Calculated properties

Mo on the Co site at the Σ5 (310)[001] symmetric tilt GB in CaF₂-type CoSi<sub>2</sub>, with 1.12 solute atoms per square nanometre by PBEsol + Landauer transport (remark: the same calculation in r2SCAN missed its lab check on pure metals' clean boundaries; a lower structure may exist; a lower, rearranged form isn't counted; may not be converged) → excess specific resistance relative to the clean boundary 0.21 fΩ m², ASR (area-specific resistance) 2.44 fΩ m², mean electron reflection probability 66.3 %, Landauer G/A 0.2722 ×10¹⁵ S/m²
HfO<sub>4</sub>Zr (space group #7), Sc<sub>Hf</sub>–Va<sub>O</sub> pair, polar orthorhombic phase, Hf and Zr in alternate (001) planes, charge 0, spin 1/2, on the O site with 2 Hf and 1 Zr at a mean 2.11 Å, about C1 symmetry, nucleus: Hf with 6 O at 2.02 to 2.22 Å, 3.61 Å from the atom with the most spin by DFT-HSE06 → net spin within the atom's Voronoi cell 0.155 electrons, local s-channel spin population (PAW-sphere projection) 0.002 electrons, p contribution to the site's PAW-sphere spin magnetisation 0.005 electrons, N<sub>d</sub>↑ − N<sub>d</sub>↓ in the atom's PAW sphere 0.054 electrons